Calculated properties

Compound & Case & Theory & Remark & ⁷¹Ga NMR quadrupolar coupling parameter C_Q [MHz] \\
\hline
melt-quenched amorphous InGaZnO$_4$ (quench rate 3 K/ps) & Ga atom (bonded to 4 O; 2.95 Å from the defect) at an O vacancy holding two H (charge +2; as one H on metal and a hydroxyl; the missing O was bonded to 2 In and 1 Zn; nearest metals In at 2.1 Å, Zn at 2.1 Å, In at 2.2 Å, Ga at 2.9 Å and Zn at 3.4 Å) & LAK on r²SCAN geometries & such values missed their lab check; a learned potential made the glass & 16.6 \\